Calculated properties

Task: estimate the r2SCAN meta-GGA result for SrCa2SnTe4 in Cm.
Answer: shear modulus 21 GPa and Young's modulus E 53 GPa

Q: What does r2SCAN+rVV10 give for GaRhSe3 in R3m?
A: The shear modulus is 28 GPa and the Young's modulus E is 71 GPa.

Q: What does r2SCAN+rVV10 give for NaRhP2O7 in P2_1/c?
A: The shear modulus is 52 GPa and the Young's modulus E is 132 GPa.

Task: estimate the r2SCAN+U result for Pb2ThO4 in I4/mmm.
Answer: shear modulus 28 GPa and Young's modulus E 68 GPa

Q: What does r2SCAN meta-GGA give for RaNi2B2 in Cmcm?
A: The shear modulus is 35 GPa and the Young's modulus E is 92 GPa.

Task: estimate the r2SCAN+rVV10 result for Zr2SeS3 in R-3m.
Answer: shear modulus 30 GPa and Young's modulus E 74 GPa

Q: What does r2SCAN meta-GGA give for NaCu3Hf2O6 in C2/m?
A: The shear modulus is 40 GPa and the Young's modulus E is 107 GPa.

Q: What does r2SCAN+rVV10 give for SbP4 in P2/m?
A: The shear modulus is 21 GPa and the Young's modulus E is 53 GPa.

Q: What does r2SCAN+rVV10 give for HgCdAs4 in Pc?
A: The shear modulus is 22 GPa and the Young's modulus E is 57 GPa.

Q: What does r2SCAN+rVV10 give for PdSiS in Pca2_1?
A: The shear modulus is 70 GPa and the Young's modulus E is 178 GPa.

Q: What does r2SCAN meta-GGA give for RbBaZrNbO6 in F-43m?
A: The shear modulus is 98 GPa and the Young's modulus E is 243 GPa.

Task: estimate the r2SCAN meta-GGA result for PrPdGa2 in Cmcm.
Answer: shear modulus 41 GPa and Young's modulus E 107 GPa

Task: estimate the r2SCAN meta-GGA result for MoPt2 in P2/m.
Answer: shear modulus 108 GPa and Young's modulus E 286 GPa

Q: What does r2SCAN meta-GGA give for Ba6Ta5O18 in R-3m?
A: The shear modulus is 70 GPa and the Young's modulus E is 179 GPa.

Task: estimate the r2SCAN meta-GGA result for Hf3ZrNi4 in Imm2.
Answer: shear modulus 38 GPa and Young's modulus E 106 GPa

Q: What does r2SCAN meta-GGA give for NiPd3 in P4/nmm?
A: The shear modulus is 63 GPa and the Young's modulus E is 171 GPa.